{"formula": "HCOOH(ads) → HCOO(ads) + H(ads) on chd-precovered (1.2 nm⁻²) Ru(10-15)", "case": "1.69 nm² cell, chd: 1,3-cyclohexadiene", "xc": "rev-vdW-DF2", "remark": "this method missed its lab check on clean surfaces' barriers; any barrier to entering the layer is left out", "energy of the transition state relative to the gas-phase reactant [eV]": -0.80}
{"formula": "elementary step MoOCl4* → MoOCl3* + Cl* on B-covered Mo(321) with 16.2 preadsorbed B atoms per nm²", "case": "periodic surface cell of 1.11 square nanometres", "xc": "RPBE//rev-vdW-DF2", "remark": "the search may have missed a lower arrangement of the layer; the top lies below the separated reactants or products", "energy of the transition state relative to the gas-phase reactant [eV]": -2.07, "energy of the transition state less that on the clean surface, both relative to the gas [eV]": 2.53}
{"formula": "the reaction Rh(EtCp)(chd)* → Rh(EtCp)* + chd* on Rh(211) precovered with 11.2 H per nm²", "case": "1.78 nm² cell, chd: 1,3-cyclohexadiene", "xc": "optB88-vdW//rev-vdW-DF2", "remark": "the same calculation in rev-vdW-DF2 missed its lab check on clean surfaces' barriers", "energy of the transition state relative to the gas-phase reactant [eV]": -2.62, "energy of the transition state less that on the clean surface, both relative to the gas [eV]": 0.88}
{"formula": "the reaction Ir(EtCp)(chd)* → Ir(EtCp)* + chd* on Ir(111) precovered with 7.4 O per nm²", "case": "1.61 nm² cell, chd: 1,3-cyclohexadiene", "xc": "RPBE//rev-vdW-DF2", "remark": "any barrier to entering the layer is left out; DFT didn't follow the whole path", "energy of the transition state relative to the gas-phase reactant [eV]": 2.16}